| formula | system | theory | remark | harmonic wavenumber of the lowest mode in the band [cm^-1] | ν̃_harm of the band's highest-wavenumber component [cm^-1] |
|---|---|---|---|---|---|
| a-SiO2 surface at a coverage of 4.1 OH/nm² | band of the bend of OH bonded to Si (mixed with the rock of CH3 bonded to N; the higher in wavenumber of 2 such; 2 modes per cell) at the reacting site before the step O-H* + O-Hf(C5H5)(NMe2)2* → (O)2Hf(C5H5)(NMe2)* + HNMe2 (earlier: HfCp(NMe2)3 binds at O-H and loses NMe2 as HNMe2), A_cell = 1.5 nm² | r²SCAN+rVV10 | such values missed their lab check in r2SCAN+rVV10; one small patch, and a learned potential made the glass | 1117 | 1149 |
| H/Si(001)-(2×1) (fully covered apart from the reacting sites) | band of the bend of SiH bonded to Ge and two Si (2 modes per cell) at the reacting site after the step Cl* + H* → HCl(g) (with one atom from each of two neighbouring top atoms that aren't dimerised (SiH-Cl and GeH-H); each site atom also has an outer H), A_cell = 2.4 nm² | r²SCAN+rVV10 | the product may have lower forms | 611 | 625 |